First-principles data

crystal; space group; case; theory; remark; result; experiment
Ge2Si; P-3m1, No. 164; -; sX-LDA; -; calculated lowest direct bandgap 0.788 eV; -
Mg3ZnO4; P3m1; -1% uniaxial strain along [0001]; HSE06; -; calculated lowest direct bandgap 3.774 eV; -
MgSnZn3O5; Imm2; -; HSE06; doubtful; calculated lowest direct bandgap 1.067 eV; -
CaHgO2; R-3m, No. 166; -; r²SCAN; -; calculated lowest direct bandgap 3.318 eV; -
Al2GaIn3Sb6; P31m, No. 157; biaxially strained by +1.5% in the (0001) plane, cell otherwise fixed; revTPSS; -; calculated lowest direct bandgap 0.150 eV; -
GaInSb2; P-4m2, No. 115; -; HSE06; -; calculated lowest direct bandgap 0.354 eV; Ga0.5In0.5Sb (alloy, F-43m): band gap 0.43 eV
GeO4Pt; I41md, No. 109; -; r2SCAN+rVV10; -; calculated lowest direct bandgap 1.449 eV; -
C6Si5Ti; P3m1, No. 156; -; HISS; -; "calculated lowest direct bandgap 2.676 eV; reciprocal of the direction-averaged inverse hole effective mass 0.711 m0; VRH shear modulus G 112.4 GPa; VRH-averaged elastic modulus E 290.2 GPa; c11 498.3 GPa; c12 118.6 GPa"; -